LDA gives K3NbO4 [I4/mmm] (remark: doubtful) a me* of 0.39 m_e.
r2SCAN predicts that tetragonal CuGa₃As₂Se₂ [P-4m2] has an average volume per atom of 22.3 A^3/atom.
sX-LDA predicts that tetragonal AgAl₂AsTe₂ [I-4m2] has a calculated direct gap Eg,dir of 1.328 eV.
PBEsol predicts that orthorhombic ordered Sc₀.₆Al₀.₄N [Immm] (remark: doubtful) has a me* of 0.34 m_e.
r²SCAN+D4 gives orthorhombic ordered In₀.₂₅Al₀.₇₅P₀.₇₅As₀.₂₅ [Pmm2] (under an applied pressure of 4.5 GPa) (remark: without LO-TO splitting) a highest-frequency Γ mode without LO–TO splitting of 475 cm^-1.
r2SCAN predicts that K3BiSe4 [Cmmm] (remark: without LO-TO splitting) has a highest-frequency Γ mode without LO–TO splitting of 185 cm^-1.
r2SCAN predicts that HfZrGe2O8 [Cm] (at 10 GPa) has an average volume per atom of 11.7 A^3/atom.
HSE06 predicts that tetragonal ordered Mn₂FeGe₀.₅Si₀.₅ [P-4m2] (under an applied pressure of 8 GPa) (remark: doubtful: the run may have ended in a false, metastable or unconverged electronic or spin state) has an average volume per atom of 13.4 A^3/atom.
PBEsol predicts that Y8Si5C [I-4] (+1.2% biaxial strain in the (001) plane) has an average volume per atom of 22.8 A^3/atom.
PBEsol predicts that rhombohedral Ca₂Zn₃O₅ (calcium zinc oxide) [R-3m] has a bulk modulus B of 151 GPa.
r2SCAN gives orthorhombic K₃F₂Br [Immm] (+4.5% [100] uniaxial strain) a longest center-to-vertex distance in the Br coordination polyhedron of 3.557 Å and an average transverse strain of -1.197 %.
HSE06 gives hexagonal Pt-Ni compound PtNi₅ [P-6m2] (+1.5% biaxial strain parallel to (0001), zero out-of-plane strain) a magnetic moment of 0.98 μB/atom.
r2SCAN gives Au3PtGa4 [P4/mmm] (remark: doubtful) a unit-cell edge length c of 11.27 Å.
r2SCAN gives rock-salt zirconium monoxide a D(E) averaged from about 0.2 eV below to about 0.2 eV above EF of 0.456 states/eV per atom and a mean Fermi velocity ⟨vF⟩ of 7.686 10⁵ m/s.
PBEsol gives zircon-type YAsO4 [I41/amd] a shear modulus (VRH average) of 56.63 GPa, a polycrystalline Young's modulus (Hill) of 149.3 GPa, an elastic stiffness constant C11 of 240.3 GPa, an elastic stiffness constant C12 of 43.40 GPa, an elastic stiffness constant C13 of 93.35 GPa and an elastic stiffness constant C33 of 318.5 GPa.
PBEsol predicts that tetragonal Ag₂CdPbO₄ (silver cadmium lead oxide) [I-42m] has a lowest zone-center optical phonon frequency (negative if imaginary) of 19.23 cm^-1.